Calculated properties

With r²SCAN, we obtain for hexagonal Cd₂Ag₃Sr in P6/mmm, hexagonal a real part ε1 of the complex permittivity for 633 nm light of -14 and an absorptive part ε2 of the complex permittivity for 633 nm light of 6.8.
Calculations on triclinic CuCaP₂O₇ in P1̄, triclinic with r²SCAN shifted to the HSE06 gap yield a photon energy at which the direct absorption coefficient reaches 1 μm⁻¹ of 4.21 eV, a calculated absorption onset energy minus bandgap of 0.02 eV, a photon energy at which the direct absorption coefficient reaches 10 μm⁻¹ of 4.69 eV, a direct contribution to the absorption coefficient at 589 nm of 0.00 per μm and an ideal solar conversion efficiency of a 0.5 micron thick PV cell without phonon-assisted absorption of 0.0 %.
With r²SCAN+rVV10, we obtain for triclinic C₁₂H₁₅N₃O₄ in P1, triclinic a hull distance of 240 meV atom⁻¹, a cohesive energy (E_coh) of 4.76 eV atom⁻¹ and a mass density of 1.50 g cm⁻³.
Calculations on monoclinic YLa₃Se₆ in P2₁/c, monoclinic with r²SCAN+rVV10 yield a minimum Y–Se interatomic distance of 2.79 Å and a minimum La–Se interatomic distance of 2.92 Å.